Simulation summary

silicon in Fd-3m, No. 227, interstitial H at the perfect 60° dislocation, Burgers vector 1/2⟨110⟩, line along ⟨110⟩, glide plane (111), core structure: glide set, with a 5/7 ring and its core atoms paired along the line, one defect per 15.4 Å of line by dielectric-dependent r²SCAN hybrid on r²SCAN geometries (remark: the same calculation in r2SCAN missed its lab check) → segregation energy from the bulk (charge state +1) to the dislocation core (charge state 0), Fermi level at mid-gap, sign chosen so that positive means attraction 0.88 eV
Ge in Fd-3m, interstitial F at the Lomer edge dislocation, Burgers vector 1/2⟨110⟩, line along ⟨110⟩, glide plane (001), core structure: 5/7 ring, one defect per 16.1 Å of line by DFT (r2SCAN) (remark: this method missed its lab check in Si; the crystal between the cell's cores is strongly sheared) → binding energy to the dislocation in charge state -1 (positive = attractive) 0.92 eV
silicon carbide in F-43m, No. 216, vanadium on the silicon site at the undissociated screw dislocation, Burgers vector 1/2⟨110⟩, line along ⟨110⟩, core structure: glide set, reconstructed with a double period, one defect per 12.3 Å of line by DFT (r2SCAN) (remark: this method missed its lab check in Si) → binding energy to the dislocation (positive = attractive) at a Fermi level 0.28 eV above the VBM 0.85 eV, binding energy to the dislocation (positive = attractive) at a Fermi level 1.72 eV above the VBM 1.26 eV
GaN in P63mc, Sc on Ga's site at the perfect basal screw dislocation, Burgers vector 1/3⟨11-20⟩, line along ⟨11-20⟩, core structure: shuffle set, in the middle of a six-membered ring, one defect per 12.7 Å of line by DFT (r2SCAN) (remark: this method missed its lab check in Si) → binding energy to the dislocation in charge state 0 (positive = attractive) 1.00 eV
tantalum in Im-3m, No. 229, Ga_Ta at a ⟨100⟩-type edge dislocation, Burgers vector b = ⟨100⟩, ξ = ⟨011⟩, glide on (011), linear defect density of 1 per 9.3 Å by DFT (PBEsol) (remark: the same calculation in r2SCAN missed its lab check) → defect–dislocation binding energy, positive for attraction 1.50 eV